Simulation summary

At the DFT-PBE level, orthorhombic In4PAs2Sb [Amm2, no. 38] shows a formation enthalpy of -0.18 eV per atom.

According to DFT-PBE, HfNbC2 [C2/c] has a formation enthalpy of -0.83 eV per atom.

According to rSCAN, α-aluminum oxide [R-3c, no. 167] (remark: doubtful: it includes the strain energy of another functional's geometry) has a formation enthalpy of -3.40 eV per atom. In the lab, it shows a formation enthalpy of -399.09 kcal/mol, or -3.4612 eV/atom (corundum (α), 298 K).

According to PBE+U, orthorhombic HoMnBO4 [Pmc21, no. 26] has a formation enthalpy of -3.07 eV per atom.

At the DFT (r2SCAN) level, monoclinic hafnium zirconium nitride (HfZr5N6) [C2/m, no. 12] (remark: doubtful: it includes the strain energy of another functional's geometry) shows a formation enthalpy of -1.93 eV per atom.

At the DFT-PBE level, FeCo3S8 [R-3] (remark: doubtful: it includes the strain energy of another functional's geometry) shows a formation enthalpy of -0.37 eV per atom.

At the r2SCAN+D4 level, rhombohedral lanthanum copper oxide (LaCuO3) [R-3c, no. 167] (remark: doubtful: it includes the strain energy of another functional's geometry) shows a formation enthalpy of -2.35 eV per atom.

At the DFT (LDA) level, hexagonal aluminum vanadium carbide (AlVC2) [P63mc, no. 186] shows a formation enthalpy of 0.17 eV per atom.

According to WC, IrNi3Si8 [P4/mmm] (remark: doubtful: it includes the strain energy of another functional's geometry) has a formation enthalpy of -0.46 eV per atom.

At the PET-OMAD-S (machine-learned potential) level, YGa2AlN4 [P3m1] shows a formation enthalpy of -0.92 eV per atom.

At the DFT-PBE level, tetragonal rubidium potassium silver oxide (Rb3K3Ag2O2) [P-4m2, no. 115] shows a formation enthalpy of -0.57 eV per atom.

According to WC, rhombohedral LAO (LaAlO3) [R-3, no. 148] (remark: doubtful: it includes the strain energy of another functional's geometry) has a formation enthalpy of -3.16 eV per atom. Experiment gives LaAlO3 (perovskite, R-3c) a formation enthalpy of -1801.6 kJ/mol (298 K).

At the SevenNet-l3i5 (machine-learned potential) level, tetragonal strontium calcium tin oxide (SrCaSn2O6) [P4/mmm, no. 123] shows a formation enthalpy of -2.12 eV per atom.

According to DFT-PBEsol, rhombohedral tantalum chromium carbide (TaCr4C5) [R-3m, no. 166] has a formation enthalpy of -0.02 eV per atom.

At the DFT-PBE level, trigonal SnGeSi2O8 [P3, no. 143] shows a formation enthalpy of -2.10 eV per atom.

According to DFT-PBEsol, monoclinic niobium nickel silicide (Nb7NiSi8) [Pm, no. 6] has a formation enthalpy of -0.57 eV per atom.